First-principles data

Ti2GaN [R-3m, no. 166] | optB88-vdW | DOS within ~0.2 eV of E_F 0.461 states/eV per atom | Fermi velocity averaged over the Fermi surface 2.959 10⁵ m/s
V3Cr2 [R-3m, no. 166], constrained to the V3Mo2 lattice | PBEsol | DOS within ~0.2 eV of E_F 1.211 states/eV per atom
Pb5Si4C [Imm2, no. 44], constrained to the Sn5Si4C lattice | LDA | DOS within ~0.2 eV of E_F 0.377 states/eV per atom
Sr6In2O [Fm-3m, no. 225] | vdW-DF | DOS within ~0.2 eV of E_F 1.206 states/eV per atom
Co3Pt2Pd2Ni [P-4m2, no. 115] | v2-sregTM | DOS within ~0.2 eV of E_F 1.011 states/eV per atom | spin polarization near the Fermi level -64.16 % | largest atomic spin magnetic moment 2.070 μB
Ba2PtNi3 [R-3m, no. 166] | PBEsol | DOS within ~0.2 eV of E_F 0.498 states/eV per atom
Ge2Ga2Te5 [P-3m1, no. 164], -1% isotropic strain within the (0001) plane | LDA | DOS within ~0.2 eV of E_F 0.370 states/eV per atom
Lu5Se4S [I4/mmm, no. 139], -3% isotropic strain within the (001) plane | PBEsol | DOS within ~0.2 eV of E_F 0.320 states/eV per atom | mean in-plane normal stress in the tension-positive convention -6.988 GPa
Cu5SnSi [P4/mmm, no. 123], -3% [110] uniaxial strain | PBEsol | DOS within ~0.2 eV of E_F 0.283 states/eV per atom | E_strained − E_unstrained 3.917 meV/atom | tension-positive uniaxial stress -2.853 GPa
Mn4CoPtNi4 [P4/m, no. 83], (001) in-plane biaxial strain of +3%, no out-of-plane cell relaxation | optB86b-vdW (remark: not the ground state) | DOS within ~0.2 eV of E_F 1.004 states/eV per atom | spin polarization near the Fermi level 12.97 % | largest atomic spin magnetic moment 3.206 μB
UIr3B2 [P6/mmm] | r2SCAN | DOS within ~0.2 eV of E_F 0.484 states/eV per atom | spin polarization near the Fermi level 51.89 % | largest atomic spin magnetic moment 2.107 μB
AlB2-type TaB2 [P6/mmm, no. 191], -1% [0001] uniaxial strain | r2SCAN | DOS within ~0.2 eV of E_F 0.313 states/eV per atom | Fermi velocity averaged over the Fermi surface 9.227 10⁵ m/s | E_strained − E_unstrained 1.050 meV/atom | tension-positive uniaxial stress -3.542 GPa
Ag2O [R-3m, no. 166] | r2SCAN | DOS within ~0.2 eV of E_F 0.666 states/eV per atom
VAg3 [I4/mmm, no. 139] | PBEsol (remark: not the ground state) | DOS within ~0.2 eV of E_F 1.208 states/eV per atom | Fermi velocity averaged over the Fermi surface 2.040 10⁵ m/s | spin polarization near the Fermi level 55.65 % | largest atomic spin magnetic moment 2.285 μB | magnetocrystalline anisotropy energy (MAE, easy axis positive) 0.025 meV/atom | magneto-crystalline anisotropy energy (MAE) per volume (positive values favour an easy axis) 0.242 MJ/m³
Ca2MgCo2 [Immm, no. 71], constrained to the Ca2MgRh2 lattice | PBEsol | DOS within ~0.2 eV of E_F 1.002 states/eV per atom | spin polarization near the Fermi level -59.11 % | polycrystalline shear modulus in the Voigt-Reuss-Hill approximation 25.25 GPa | isotropic Young's modulus in the Voigt–Reuss–Hill (VRH) scheme 62.49 GPa | largest atomic spin magnetic moment 0.915 μB | polycrystalline Poisson's ratio ν (Hill average) 0.238
ZrTeS2 [Pm, no. 6], (001) in-plane biaxial strain of +3%, no out-of-plane cell relaxation | rev-vdW-DF2 | DOS within ~0.2 eV of E_F 0.120 states/eV per atom | E_strained − E_unstrained 12.93 meV/atom | mean in-plane normal stress in the tension-positive convention 2.235 GPa
Sn4C2AsSe [P-6m2] | HSE06 | DOS within ~0.2 eV of E_F 0.210 states/eV per atom
CoNi [R-3m, no. 166] | PBEsol | DOS within ~0.2 eV of E_F 1.089 states/eV per atom | Fermi velocity averaged over the Fermi surface 3.439 10⁵ m/s | spin polarization near the Fermi level -71.05 % | largest atomic spin magnetic moment 1.618 μB | total-energy difference E − E_P4/mmm 3.41 meV/atom [measured: CoNi (Fm-3m): ordered moment = 1.8 μB (for Co, neutron diffraction)]
Sn3Zn2Te5 [R-3m] | r2SCAN | DOS within ~0.2 eV of E_F 0.142 states/eV per atom
Zr2Nb2CN [P3m1] | PBEsol | DOS within ~0.2 eV of E_F 0.671 states/eV per atom
Al4Ru2CoCu [Amm2, no. 38], constrained to the Ti4Ru2CoCu lattice | r2SCAN | DOS within ~0.2 eV of E_F 0.260 states/eV per atom | spin polarization near the Fermi level 7.98 % | largest atomic spin magnetic moment 0.881 μB
PbZn4S5 [I4/mmm, no. 139] | HSE06 | DOS within ~0.2 eV of E_F 0.057 states/eV per atom
Ti2SnN [P63/mmc, no. 194] | AM05 | DOS within ~0.2 eV of E_F 0.734 states/eV per atom
La2Ni2Au3 [C2/m] | vdW-DF2 | DOS within ~0.2 eV of E_F 0.509 states/eV per atom
layered perovskite Sr2MoO4 [I4/mmm] | LDA | DOS within ~0.2 eV of E_F 0.366 states/eV per atom
MgHf2Pt4Zn [R-3m, no. 166], +2.4% [0001] uniaxial strain | rev-vdW-DF2 | DOS within ~0.2 eV of E_F 0.501 states/eV per atom
Co2Pd3Ni3 [Pm] | PBEsol | DOS within ~0.2 eV of E_F 1.083 states/eV per atom | spin polarization near the Fermi level -73.93 % | largest atomic spin magnetic moment 1.931 μB
HfTiMo2Si4 [Pmm2], at 3 GPa | r2SCAN | DOS within ~0.2 eV of E_F 0.410 states/eV per atom
CuAg4 [Immm, no. 71] | HSE12 | DOS within ~0.2 eV of E_F 0.208 states/eV per atom
ScO2 [I41/amd] | HSE06 | DOS within ~0.2 eV of E_F 0.692 states/eV per atom | total-energy difference E − E_C2/m 671.1 meV/atom
Zn2SnAs3 [Cm] | HSE06 | DOS within ~0.2 eV of E_F 0.359 states/eV per atom
TiNi2Pd2Cu3 [P4mm, no. 99], constrained to the MnNi2Pd2Cu3 lattice | PBEsol+SOC | DOS within ~0.2 eV of E_F 0.320 states/eV per atom